Simulation summary

Formula & Symmetry & Case & Functional & Remark & Result \\
\hline
AuBe & P213 & neutral Au vacancy, 32-atom cell & DFT-PBEsol & doubtful: the average over energy may be far from the value at the Fermi level itself, and can even change the other way & DOS near E_F (about ±0.4 eV) 0.261 states/eV per atom \\
B2 cobalt aluminide & - & gallium at the aluminum position, 1 in 16 & DFT-PBEsol & doubtful & DOS near E_F (about ±0.4 eV) 0.437 states/eV per atom \\
PbGeSi8 & No. 8 & - & GFN1-xTB (tight binding) & - & DOS near E_F (about ±0.4 eV) 0.205 states/eV per atom \\
Mo6SbS8 & No. 148 & - & DFT-r2SCAN & - & DOS near E_F (about ±0.4 eV) 0.350 states/eV per atom \\
AlBSb2 & R3m & Ge substituting for B, 1 in 7 & DFT-r2SCAN & - & DOS near E_F (about ±0.4 eV) 0.118 states/eV per atom \\
Ga4AsSb3 & No. 160 & neutral arsenic vacancy, 32-atom cell & DFT (LDA) & doubtful & DOS near E_F (about ±0.4 eV) 0.158 states/eV per atom \\
ThCr2Si2-type BaRu2As2 & I4/mmm & - & DFT-PBEsol & - & DOS near E_F (about ±0.4 eV) 0.400 states/eV per atom \\
TaNbC2 & R-3m & W substituting for Nb, 1 in 7 & DFT-r2SCAN & - & DOS near E_F (about ±0.4 eV) 0.332 states/eV per atom \\
ZrReSi & No. 157 & - & LAK & - & DOS near E_F (about ±0.4 eV) 0.238 states/eV per atom \\
NbNiAl2 & No. 119 & silicon at the aluminum position (site 2 of 2), 1 in 18 & PW91 & - & DOS near E_F (about ±0.4 eV) 0.811 states/eV per atom \\
TiSn2Se6 & - & iodine at the selenium position (next to 3 Sn) in a sheet, 1 in 18 & DFT-PBE & - & DOS near E_F (about ±0.4 eV) 0.209 states/eV per atom \\
PdPt3Si4 & Amm2 & - & DFT-PBEsol & - & DOS near E_F (about ±0.4 eV) 0.171 states/eV per atom \\
TiNbRuMo & No. 216 & - & DFT-PBEsol & - & DOS near E_F (about ±0.4 eV) 0.711 states/eV per atom \\
Ir4SiGe3 & No. 146 & neutral iridium antisite on the germanium site, 32-atom cell & DFT-PBEsol & doubtful: the cell isn't fully relaxed & DOS near E_F (about ±0.4 eV) 0.387 states/eV per atom \\
SnSi2Ge3 & P3m1 & neutral Li interstitial, 24-atom cell & rSCAN & doubtful & DOS near E_F (about ±0.4 eV) 0.150 states/eV per atom \\
Cu4BiAs2PS4 & No. 6 & - & DFT (LDA) & - & DOS near E_F (about ±0.4 eV) 0.141 states/eV per atom \\
HfTiN2 & P4/mmm & C substituting for N (next to 2 Hf and 4 Ti), 12.5% C & DFT-PBE & - & DOS near E_F (about ±0.4 eV) 0.357 states/eV per atom \\
L21 LuAu2In & - & - & DFT-r2SCAN & - & DOS near E_F (about ±0.4 eV) 0.343 states/eV per atom \\
CaN2 (calcium diazenide) & No. 139 & - & DFT (LDA) & - & DOS near E_F (about ±0.4 eV) 0.462 states/eV per atom \\
A15 Mo3Al & Pm-3n & neutral Al vacancy, 32-atom cell & DFT-PBE & doubtful: the average over energy may be far from the value at the Fermi level itself, and can even change the other way & DOS near E_F (about ±0.4 eV) 0.458 states/eV per atom \\
FePd4 & R-3m & - & DFT-PBE & - & DOS near E_F (about ±0.4 eV) 1.149 states/eV per atom; spin polarization ratio near the Fermi energy -24.67 %; max. atomic spin moment m_s 3.085 μB \\
fluorite-type lutetium dihydride & - & neutral lutetium self-interstitial, 24-atom cell & r²SCAN+rVV10 & doubtful & DOS near E_F (about ±0.4 eV) 0.297 states/eV per atom \\
HfZr7N8 & No. 12 & lead at the zirconium position (site 2 of 4), 1 in 14 & DFT-r2SCAN & - & DOS near E_F (about ±0.4 eV) 0.313 states/eV per atom \\
MoGeSi & No. 107 & neutral silicon antisite on the molybdenum site, 27-atom cell & DFT-PBE & - & DOS near E_F (about ±0.4 eV) 0.294 states/eV per atom \\
ScTi2N3 & No. 71 & - & DFT-PBE & - & DOS near E_F (about ±0.4 eV) 0.358 states/eV per atom; ħω_p (directional average) 5.976 eV; directionally averaged resistivity–mean free path product 8.867 10⁻¹⁶ Ω m²; TiN–ScN mixing energy (Fm-3m endmembers as reference) 12.31 meV atom⁻¹ \\
TiTa2NbC4 & No. 10 & neutral titanium vacancy, 32-atom cell & DFT-PBEsol & - & DOS near E_F (about ±0.4 eV) 0.284 states/eV per atom \\
Mg3AlSi8 & No. 166 & - & DFT-PBEsol & doubtful & DOS near E_F (about ±0.4 eV) 0.234 states/eV per atom \\
1T-tantalum diselenide & - & aluminum at the tantalum position, under -3% of biaxial strain in the (0001) plane, 25% Al & DFT (LDA) & - & DOS near E_F (about ±0.4 eV) 0.306 states/eV per atom \\
TaNb3C3 & No. 160 & molybdenum at the niobium position (site 2 of 3), under +1.5% of biaxial strain in the (0001) plane (on the ordered crystal's own axes), 1 in 12 & DFT-PBE & - & DOS near E_F (about ±0.4 eV) 0.384 states/eV per atom \\
W2Mo2Ge3Si5 & No. 38 & tin at the tungsten position (next to 3 Ge and 7 Si), 16.7% Sn & revPBE & - & DOS near E_F (about ±0.4 eV) 0.287 states/eV per atom \\
cubic cobalt hexafluorozirconate & - & tantalum at the zirconium position, 1 in 4 & DFT-PBEsol & - & DOS near E_F (about ±0.4 eV) 0.455 states/eV per atom; spin polarization ratio near the Fermi energy -99.99 %; M_tot per cell 11 μB; max. atomic spin moment m_s 2.475 μB \\
PbCdTe2 & No. 166 & indium at the lead position, 1 in 7 & DFT-r2SCAN & - & DOS near E_F (about ±0.4 eV) 0.142 states/eV per atom \\